Simulation summary

* Cu3GeBr2F6 in C2/m, no. 12: r²SCAN+U volume magnetization μ_0M 0.064 T, electron spin polarisation at ε_F -99 %
* ZrAm4O10 in R-3m, no. 166: DFT (r2SCAN) volume magnetization μ_0M 1.23 T, electron spin polarisation at ε_F 100 %
* HgAgBaF6 in P1, no. 1: DFT (r2SCAN) volume magnetization μ_0M 0.072 T
* MnYNa2Se4 in P2/m, no. 10: DFT (r2SCAN) volume magnetization μ_0M 0.25 T, electron spin polarisation at ε_F 100 %
* Cu2GdLiF8 in I422, no. 97: r²SCAN+U volume magnetization μ_0M 0.41 T
* orthorhombic cobalt monophosphide: DFT (r2SCAN) volume magnetization μ_0M 0.15 T, electron spin polarisation at ε_F 53 %
* Co2Ba6ON6 in R-3, no. 148: DFT (r2SCAN) volume magnetization μ_0M 0.22 T, electron spin polarisation at ε_F 97 %
* L10 Ni2FeGa in I4/mmm: DFT (r2SCAN) volume magnetization μ_0M 1.04 T, electron spin polarisation at ε_F -71 %; vs lab value: Ni2FeGa (orthorhombic martensite): saturation moment per atom = 0.792 μB (5 K)
* Ag6CuF8 in C2/m: DFT (r2SCAN) volume magnetization μ_0M 0.055 T
* V4Si2N in Pbam, no. 55: DFT (r2SCAN) volume magnetization μ_0M 0.034 T, electron spin polarisation at ε_F 6 %
* Na2Co5Mo4O16Cl4 in P-1: r²SCAN+U volume magnetization μ_0M 0.22 T
* AuPt5Pd12 in C2/m, no. 12: DFT (r2SCAN) volume magnetization μ_0M 0.29 T, electron spin polarisation at ε_F -48 %